DFT results

compound  space group  system  functional  remark  result
MoSi2  I4/mmm  suspended (110)-oriented film, 0.68 nm in thickness,, thickness: 3 atomic layers, top-side adsorbate: ordered Cl at 5.6 atoms/nm², temperature: 300 K, transport direction: [1-1-1]  DFT (r2SCAN)  not checked against measurements  ballistic electrical conductance per unit transverse length 5.49 G₀/nm; ballistic conductance per unit cross-sectional area 0.627 ×10¹⁵ S/m²; area-normalized ballistic conductance relative to bulk 4.63; conductivity ratio σ/σ_bulk assuming equal, constant relaxation times 2.46; fraction of the adsorbate-free film's ballistic conductance along the same lattice direction 1.11
Al2O3-covered Al0.25Ga0.75N(0001)  -  Al atom (bonded to 4 O at 1.71 to 1.81 Å; 2.5 Å from the defect's centre; 4.2 Å into the amorphous Al2O3 from the interface at the N face (000-1) of Al0.25Ga0.75N) at an O vacancy (charge +1; spin moment 1 μB; 3.2 Å into the amorphous Al2O3 from the interface at the N face (000-1) of Al0.25Ga0.75N) in a stack  PBEsol ΔSCF on HSE06 geometries  atoms' shifts narrowly missed their lab check; one small model of the interface; the glass has partly ordered; the mean of any spin-split line; the frozen core made Al's shifts 12% off in test molecules; includes this model's interface dipole  Al 2p core-level shift (CLS) from the mean binding energy inside the Al0.25Ga0.75N in the absence of the defect 1.53 eV
the aqueous equilibrium [SrF(H2O)7]⁺ ⇌ [SrF(OH)(H2O)6] + H⁺  -  -  r2SCAN-D4/SMD//B3LYP-D4 with no outer waters and a literature proton hydration energy  the same calculation in ωB97M-V/SMD missed its lab check; the method's mean absolute error on like measurements is 4.0 log units  acid dissociation exponent at 25 °C 16.5
Hf0.5Zr0.5O2 in the tetragonal P42/nmc phase with 9.38% cerium substitution on the cation sublattice  -  zero stress, one Zr15Hf14Ce3O64 special quasirandom structure (SQS)  r2SCAN+rVV10  -  mean Bader net atomic charge on cerium 2.42 e; mean Bader net atomic charge on hafnium 2.73 e; mean Bader net atomic charge on zirconium 2.70 e; mean Bader net atomic charge on oxygen -1.34 e
gaseous Zr(OtBu)  -  name: (tert-butoxo)zirconium  binary-encounter-Bethe (BEB) theory on Hartree-Fock orbitals with an ωB97M-V threshold  not checked against measurements; Hartree-Fock's electronic state may differ from DFT's  maximum total electron ionization cross section σ_max 17.5 Å²; E(σ_max) for electron-impact ionization 68 eV
BH2(AsH3) → BH(AsH3) + H (gas phase)  -  -  PBE0-D3(BJ)//ωB97X-D3(BJ)  not checked against measurements; a ground state's spin is unsure; a species has a lower, rearranged form; the neutral has a lower form  BDE at 0 K 4.13 eV
BCl3 adsorbed on bare AlN(10-10)  -  coverage 1.08 per nm², intact  r2SCAN+rVV10  at best metastable, as a reacted form is lower in r2SCAN+rVV10  deformation energy of the surface 0.05 eV; E_def(adsorbate) 0.07 eV; interaction energy between the distorted adsorbate and distorted surface -0.87 eV; nonlocal dispersion contribution to the adsorption energy -0.33 eV; adsorption ΔZPE 0.01 eV; ω_max of the adsorbate (harmonic) 976 cm^-1
c-In2O3  -  Ni substitutional on In, In site, CN = 6 (O), d_avg = 2.18 Å, M = 0 μB (q = +1), 1 μB (q = 0)  hybrid DFT (HSE06)  a lower electronic state was found; the host also self-traps holes; such barriers missed their lab check, and real ones can be far lower  classical hole-capture energy barrier from the crossing of the configuration-coordinate curves, initial charge 0 0.00 eV; activation barrier for capture of a hole at charge 0, Marcus model 0.00 eV
zincite (ZnO)  -  F substitutional on O complexed with a N substitutional on O, most stable geometry for each charge state  hybrid DFT (HSE06)  not checked against measurements  lowest principal elastic dipole moment at charge 0 (positive sign: defect expands the lattice) 4.7 eV; P2 (q = 0), elastic dipole tensor eigenvalue with P1 ≤ P2 ≤ P3 (positive for expansion) 5.0 eV; largest principal value of the elastic dipole tensor in charge state 0 (positive for lattice expansion) 5.6 eV
scission of surface-bound Mo(CH2CHCH2)(CO) into surface-bound Mo(CH2CHCH2) and CO on Mo(110)  -  -  harmonic transition-state theory on optB88-vdW//rev-vdW-DF2  the same calculation in rev-vdW-DF2 missed its lab check on barriers  log10 of the forward rate constant in s⁻¹ at 200 °C 3.2; log10 of the forward rate constant in s⁻¹ at 300 °C 5.0; log10 of the forward rate constant in s⁻¹ at 400 °C 6.3; common logarithm of the rate constant of the back reaction in s⁻¹ per site, at 300 °C and unit coverages 9.4
wurtzite AlN with 8.33% Mg and 8.33% Si on the cation sublattice  -  (0001) growth plane, -1% biaxial strain, disorder represented by a single quasi-random Al40Mg4Si4N48 supercell  r2SCAN+rVV10  -  mean in-plane Born effective charge of N (plane normal to c) -2.52 e; average Born effective charge of N along the c axis -2.66 e
reactant adduct of the vapor-phase abstraction step Zn(C2H5)2 + H → Zn(CH3CH)(C2H5) + H2  -  total electron spin 1/2  ωB97X-D3(BJ)  -  length of the C–H bond that is cleaved in the reaction 1.10 Å; bond order (Mayer) of the C–H bond broken on going from reactants to products 0.96; H–H distance (bond formed in the reaction) 2.99 Å; H–H Mayer bond order (bond formed in the reaction) 0.00
gaseous triethylindium (InEt3)  -  In atom (bonded to 3 C), isolated gas-phase molecule  r2SCAN ΔSCF on r2SCAN+rVV10 geometries  its lab check passed, but lacked some of these elements; its calibration, in a metal, may not carry over  indium 3d5/2 ionisation energy referred to the vacuum level and calibrated against one measured line 450.13 eV
reaction MoH2Cp2* + H* → MoH2(Cp)* + CpH* on Si-terminated Mo3Si(110)  -  -  harmonic transition-state theory on r2SCAN+rVV10//rev-vdW-DF2  the same calculation in rev-vdW-DF2 missed its lab check on barriers; the saddle is only one stage's, and another may be higher; DFT didn't follow the whole path  log10 k_fwd (s⁻¹ per site, unit coverages) at 200 °C 6.2; log10 k_fwd (s⁻¹ per site, unit coverages) at 300 °C 7.4; log10 k_fwd (s⁻¹ per site, unit coverages) at 400 °C 8.3; common logarithm of the rate constant of the back reaction in s⁻¹ per site, at 300 °C and unit coverages -6.3
free-standing (100) slab of polar orthorhombic (Pca21) Hf0.5Zr0.5O2 with 2 cation layers  -  polar axis: c, ordering: alternate Hf and Zr planes, adsorbate loading per face: 2 H2O per 26 Å²  r2SCAN+rVV10  this method missed its lab check  surface energy γ (mean of both faces, relative to the crystal and free H2O at 0 K) -0.1 J/m²
gas-phase reaction WF → W + F  -  -  a collision-limit estimate on r2SCAN-D4//PBE0-D3(BJ)  not checked against measurements; a ground state's spin is unsure  log₁₀ of the upper-bound high-pressure-limit rate coefficient in s⁻¹ at 200 °C -42.6; log₁₀ of the upper-bound high-pressure-limit rate coefficient in s⁻¹ at 300 °C -32.6; log₁₀ of the upper-bound high-pressure-limit rate coefficient in s⁻¹ at 400 °C -25.5
amorphous HfO2 with 6.7 OH per nm²  -  diethyl disulfide adsorbed, 1.19 nm² cell  r2SCAN+rVV10  one patch of a glass that a learned potential made  adsorption-induced dipole moment per cell, positive if its positive end points away from the surface 0.25 e Å; zero-point correction to the adsorption energy, ΔE_ZPE 0.03 eV; adsorption entropy ΔS_ads at 250 °C and 1 bar, harmonic approximation -176 J/(mol K)
S at the coincidence boundary between Rh (111) and Ti (0001)  -  one solute atom per 1.00 nm², with Ti strained 1.6% and 1.6% to fit a 16:13 surface-cell match at 13.9° rotation  RPBE  not checked against measurements; an idealized interface, with no sites tried inside the Ti; a lower, rearranged form isn't counted  impurity segregation energy from substitutional solution in bulk rhodium, energetically most favourable site (negative if bound) -1.08 eV
reaction IrS2(g) + e⁻ → IrS⁺(g) + S(g) + 2e⁻  -  -  r2SCAN-D4//ωB97X-D3(BJ)  not checked against measurements  thermodynamic threshold energy at 0 K 13.28 eV
HfSiO4  I41/amd  B substitutional on Si  hybrid DFT (HSE06)  -  nearest-neighbour B–O distance, charge state -1 1.49 Å; magnitude of the B displacement from its lattice site for defect charge -1 0.01 Å
isolated Mn⁰–Cs⁰ atom pair  -  CM-frame energies, classical scattering off the repulsive wall of the lowest electronic state found  scalar-relativistic CCSD(T)  not checked against measurements; less sure, as one determinant describes the pair poorly  transport cross-section σtr at E = 100 eV 4.56 Å²; transport cross-section σtr at E = 300 eV 2.82 Å²; transport cross-section σtr at E = 1000 eV 1.51 Å²; transport cross-section σtr at E = 3000 eV 0.793 Å²
TaC  Fm-3m  Cl bound to the C vacancy, Cl coordinated by 6 Ta and 12 C  r2SCAN+rVV10 on rescaled r2SCAN geometries  not checked against measurements; the small cell strains the interstitial, raising its energy  interstitial Cl–vacancy binding energy without zero-point correction (positive = attractive) 5.62 eV; trapping energy of interstitial chlorine at the vacancy (positive if trapping is favourable, including r2SCAN zero-point energy) 5.62 eV
amorphous multicomponent oxide with In, Ga and Zn cations in a mole ratio of 1:2:1  -  Ga atom (bonded to 4 O; 3.46 Å from the defect) at an O vacancy holding two H (charge 0; as two H on metals; the missing O was bonded to 1 In, 2 Ga and 1 Zn; nearest metals Ga at 1.8 Å, Ga at 2.1 Å, In at 2.1 Å, Zn at 2.6 Å and Zn at 3.6 Å)  HSE06 on r2SCAN geometries  such values missed their lab check; a learned potential made the glass  gallium-71 quadrupolar coupling C_Q -23.8 MHz
reaction Ir(CH2CHCCH2)(Cp)* → Ir(Cp)* + CH2CHCCH2* on Ir(211)  -  -  rev-vdW-DF2  this method missed its lab check  forward barrier Ea,fwd, referenced to the adsorbed reactant 0.41 eV
silicon (100) surface (2×1) whose dimers each carry one hydrogen atom and one OH group, with all the groups on the same side of the row  -  reacted hexafluorobutadiene (split into C4F5 (on Si) and F (on Si)), 0.85 nm⁻² coverage  r2SCAN on r2SCAN+rVV10 geometries  other products may be lower  ΔVL on adsorption with respect to the adsorbate-free substrate 0.18 eV
Ti(CH3)Cl adsorbed on Si-terminated C54-TiSi2(111)  -  -  RPBE//rev-vdW-DF2  the same calculation in rev-vdW-DF2 missed its lab check  formation energy relative to Ti(s), CH4(g), HCl(g) and H2(g) -1.08 eV
PtIn2  Fm-3m  -  DFT (r2SCAN)  not checked against measurements  e-ph coupling constant 0.336; transport electron-phonon coupling constant λtr 0.309; logarithmically averaged phonon energy ħω_log 10.3 meV
Ru  P63/mmc  substitutional Br atom  RPBE + defect scattering theory  -  direction-averaged residual resistivity per atomic percent in the dilute limit 10.5 μΩ cm per at.%
interstitial Zn in amorphous MgAl2O4  -  +2 charge state, Fermi level at the middle of the gap, averaged over supercells using the most stable site in each  HSE06 on r2SCAN geometries  not checked against measurements; a learned potential made the glass  formation energy with μ_Zn set to the energy of an isolated Zn atom -1.15 eV
HCOO adsorbed on Co(0001)  -  -  optB88-vdW//rev-vdW-DF2  the same calculation in rev-vdW-DF2 missed its lab check  ΔEf (vs. H2O(g), CH4(g), H2(g)) 0.85 eV
C out-diffusion at the Ta(110) surface  -  1.6 carbon atoms per square nanometer, reaching the best surface site from the best buried site no deeper than 2.15 Å  RPBE + harmonic transition-state theory on rescaled rev-vdW-DF2 geometries and vibrations  -  log10 of the rate coefficient in 1/s at 200 °C 0.6; log10 of the rate coefficient in 1/s at 300 °C 2.8; log10 of the rate coefficient in 1/s at 400 °C 4.4
wurtzite Zn0.67Mg0.33O in which Li replaces 4.17% of the cations and 2.08% of the O sites are left vacant for charge compensation  -  zero stress, one Zn30Mg16Li2O47 special quasirandom structure (SQS)  DFT (LDA)  the same calculation in r2SCAN+rVV10 missed its lab check  high-frequency dielectric constant perpendicular to the c axis 3.92; high-frequency relative permittivity ε∞ along c 4.00